First-principles data

Q: What does r2SCAN give for Sc<sub>4</sub>NiRh<sub>2</sub>Au intermetallic (R-3m)?
A: The EFG V<sub>zz</sub> (Au) is -2.15 ×10²¹ V/m², the Au quadrupolar asymmetry parameter η<sub>Q</sub> is 0.00, the magnitude of C<sub>Q</sub>(Au) is 28.4 MHz and the highest NQR transition frequency for Au is 14.2 MHz.

Task: estimate the r2SCAN result for Ce<sub>3</sub>NiPt<sub>2</sub>In<sub>3</sub> intermetallic (P-62m).
Answer: EFG V<sub>zz</sub> (In) 1.96 ×10²¹ V/m², In quadrupolar asymmetry parameter η<sub>Q</sub> 0.03, magnitude of C<sub>Q</sub>(In) 36.6 MHz and highest NQR transition frequency for In 6.10 MHz

Q: What does r2SCAN give for BaCaOsO6 (P312)?
A: The EFG V<sub>zz</sub> (Os) is -1.35 ×10²¹ V/m², the Os quadrupolar asymmetry parameter η<sub>Q</sub> is 0.00, the magnitude of C<sub>Q</sub>(Os) is 28.0 MHz and the highest NQR transition frequency for Os is 14.0 MHz.

Q: What does r2SCAN give for Cr<sub>2</sub>IrPt intermetallic (Pmm2)?
A: The EFG V<sub>zz</sub> (Ir) is -9.04 ×10²¹ V/m², the Ir quadrupolar asymmetry parameter η<sub>Q</sub> is 0.52, the magnitude of C<sub>Q</sub>(Ir) is 178 MHz, the highest NQR transition frequency for Ir is 93.1 MHz, the EFG V<sub>zz</sub> (Pt) is -2.32 ×10²¹ V/m² and the Pt quadrupolar asymmetry parameter η<sub>Q</sub> is 0.23.